DFT results

1. orthorhombic CsYbCoS3 (No. 63), 300 K: r2SCAN+rVV10 median MFP of heat-carrying phonons 17 nm, median group velocity of heat-carrying phonons 1.5 km/s, median relaxation time of heat-carrying phonons 12 ps
2. tetragonal Ba2Ca2Sb2S (No. 139), negative charge carriers (e⁻): HSE06 + SOC thermoelectric power at 600 K and a carrier density of 1e+18 cm⁻³ -445 μV K⁻¹, thermoelectric power at 600 K and a carrier density of 1e+19 cm⁻³ -253 μV K⁻¹, thermoelectric power at 600 K and a carrier density of 1e+20 cm⁻³ -100 μV K⁻¹
3. Ca3(SeO4)(TeO3)2 (P21), at 300 K: r²SCAN wavenumber below which vibrational modes carry 50% of the heat current 38 cm^-1, wavenumber below which vibrational modes carry 90% of the heat current 220 cm^-1
4. monoclinic LaCrSbO6 (No. 9): r2SCAN+U rms vibrational amplitude of lanthanum along a single axis at T = 0 K 0.036 Å, rms vibrational amplitude of chromium along a single axis at T = 0 K 0.037 Å, rms vibrational amplitude of antimony along a single axis at T = 0 K 0.031 Å, rms vibrational amplitude of oxygen along a single axis at T = 0 K 0.057 Å
5. monoclinic In7GaO12 (No. 15): r²SCAN specific heat capacity at room temperature 0.376 J/g·K
6. monoclinic La2BiO5 (No. 5): r²SCAN (remark: signs depend on the cell's orientation) piezoelectric coefficient e14 -0.08 C/m2, piezoelectric coefficient e16 -0.24 C/m2, piezoelectric coefficient e21 0.21 C/m2, piezoelectric coefficient e22 -0.60 C/m2, piezoelectric coefficient e23 0.22 C/m2, piezoelectric coefficient e25 -0.03 C/m2
7. Suzuki-type Li6MgBr8 (No. 225): r²SCAN optical dielectric constant 3.18, ε_ion 8.94, refractive index n 1.78, linear birefringence 0.000, reflectance in the transparent region below the gap 0.079, electronic polarizability 33.2 Å³ per formula unit
8. wurtzite GeSi: r2SCAN + SOC (remark: The undoped crystal's own electrons and holes change the coefficient by 10 μV/K or more up to 10¹⁸ per cm³ at 600 K and up to 10¹⁹ at 900 K, and the second set's often at heavier doping and lower temperature too. Those values, of which some even have their sign reversed, hang on the gap, and on giving electrons and holes the same relaxation time. r2SCAN usually makes a gap too narrow. HSE06 gives these bands a gap of 0.91 eV) carrier concentration n = p in the undoped material at room temperature 1.3e+14 cm^-3, carrier concentration n = p in the undoped material at 600 K 1.7e+17 cm^-3, carrier concentration n = p in the undoped material at 900 K 2.5e+18 cm^-3